Computed values

* Ba3S2Se (P-3m1): LDA mean atomic volume 32.1 Å3/atom